crystal & case & method & remark & thermodynamic threshold energy at 0 K [eV] \\
\hline
gas-phase electron-impact dissociative ionization FeI(CO)3 + e⁻ → CO⁺ + FeI(CO)2 + 2e⁻ & - & B2GP-PLYP-D3(BJ)//ωB97X-D3(BJ) & not checked against measurements; a ground state's spin is unsure & 15.55 \\
F-atom loss on electron ionization of gaseous HfH2F (products: HfH2⁺ + F + 2 e⁻) & - & CCSD(T)//ωB97X-D3(BJ) & not checked against measurements; a structure keeps a stray imaginary mode & 14.13 \\
gas-phase ion-pair formation e⁻ + LaHEt2 → LaEt2⁺ + H⁻ + e⁻ & - & PBE0-D3(BJ)//ωB97X-D3(BJ) & not checked against measurements & 6.92 \\
gas-phase dissociative electron attachment e⁻ + (SiMe2O)3 → C6H17O3Si3 (SMILES [CH2][Si]1(C)O[Si](C)(C)O[Si](C)(C)O1) + H⁻ & parent molecule: hexamethylcyclotrisiloxane & r2SCAN-D4//ωB97X-D3(BJ) & not checked against measurements & 3.46 \\
gas-phase ion-pair formation e⁻ + Zn(allyl)Me → Zn(allyl)⁺ + CH3⁻ + e⁻ & - & B2GP-PLYP-D3(BJ)//ωB97X-D3(BJ) & not checked against measurements & 9.89 \\
gas-phase dipolar dissociation e⁻ + Ru(C4H6)(CO) → Ru(C4H6)⁻ + CO⁺ + e⁻ & ligand: butadiene & CCSD(T)//ωB97X-D3(BJ) & not checked against measurements; some of this molecule's thresholds have a large triples correction & 15.76 \\
the gas-phase dissociative electron attachment e⁻ + GaOCl → GaCl + O⁻ & - & CCSD(T)//ωB97X-D3(BJ) & not checked against measurements & 1.76 \\
the gas-phase ion-pair formation e⁻ + AlMe(NH2) → Al(NH2)⁺ + CH3⁻ + e⁻ & - & ωB97M-V//ωB97X-D3(BJ) & not checked against measurements & 9.96 \\
electron-impact ion-pair formation from gas-phase NbOF giving NbO⁺ and F⁻ & - & CCSD(T)//ωB97X-D3(BJ) & not checked against measurements; some of this molecule's thresholds have a large triples correction & 9.61 \\
gas-phase dissociative ionization e⁻ + Hf(OMe)3(SMe) → Hf(OMe)3 + SMe⁺ + 2 e⁻ & - & PBE0-D3(BJ)//ωB97X-D3(BJ) & not checked against measurements & 12.90 \\
gas-phase dissociative ionization e⁻ + Zr(MeCp)2(OMe) → Zr(MeCp)(OMe)⁺ + MeCp + 2 e⁻ & - & B2GP-PLYP-D3(BJ)//ωB97X-D3(BJ) & not checked against measurements & 10.17 \\
the gas-phase dissociative ionization e⁻ + SiF2Br2 → SiF2Br⁺ + Br + 2 e⁻ & - & r2SCAN-D4//ωB97X-D3(BJ) & not checked against measurements & 12.53 \\
gas-phase dissociative ionization e⁻ + 4-MeOC6H4NH2 → C7H7O (SMILES COc1cc[c]cc1) + NH2⁺ + 2 e⁻ & parent molecule: 4-methoxyaniline & B2GP-PLYP-D3(BJ)//ωB97X-D3(BJ) & this method's mean absolute error is over its lab check's limit & 15.49 \\
gas-phase dissociative electron attachment e⁻ + Ni(EtCp)2 → Ni(EtCp) + EtCp⁻ & - & ωB97M-V//ωB97X-D3(BJ) & not checked against measurements & 1.79 \\
gas-phase ion-pair formation e⁻ + Si2Me6 → SiMe3⁺ + SiMe3⁻ + e⁻ & - & CCSD(T)//ωB97X-D3(BJ) & not checked against measurements & 8.79 \\
gas-phase dissociative electron attachment e⁻ + InMe2(dmp) → InMe2 + dmp⁻ & dmp: 3-dimethylaminopropyl & B2GP-PLYP-D3(BJ)//ωB97X-D3(BJ) & not checked against measurements & 3.34 \\